Q: What does N12-SX give for trigonal rubidium hexafluorohafnate(IV) (Rb2HfF6) (P-3m1, trigonal)?
A: The calculated minimum direct energy gap is 9.765 eV.

Q: What does HISS give for a (110) slab of distrontium divanadate (Sr2V2O7) (about 12 Å thick (on the ordered crystal's own axes))?
A: The calculated minimum direct energy gap is 5.741 eV.